With r²SCAN, with independent particles, we obtain for SrRhAl4Si2 (R-3m) an Im(ñ) of the film at 365 nm of 2.50 and a film refractive index at 365 nm of 2.45.
With r²SCAN with the gap of HSE06, with independent particles, we obtain for 3R-MoTe2 (R3m, No. 160) an Im(ñ) of the film at 365 nm of 2.20 and a film refractive index at 365 nm of 3.85.
Calculations on Ta3VMo2Si12 (C222) with r²SCAN, with independent particles yield an Im(ñ) of the film at 365 nm of 2.39 and a film refractive index at 365 nm of 3.97.
Calculations on Zn3CdMg2Sr3Sb6 (Cm, No. 8) with r²SCAN with the gap of HSE06, with independent particles yield an Im(ñ) of the film at 365 nm of 2.41 and a film refractive index at 365 nm of 4.04.